DFT results

DD-PBE0 on HSE06 geometries run on monoclinic ZrO₂ (P2₁/c), (Sr_Zr + Nb_Zr) complex, charge 0, spin 1/2, about C1 symmetry, nucleus: Zr with 7 O at 1.98 to 2.49 Å, 2.1 Å from the atom with the most spin (remark: this charge is never the stable one; the isotropic part is numerically unsure by about 3 MHz; the isotropic part lacks core polarization) finished: ⁹¹Zr isotropic hyperfine coupling constant = 14.8 MHz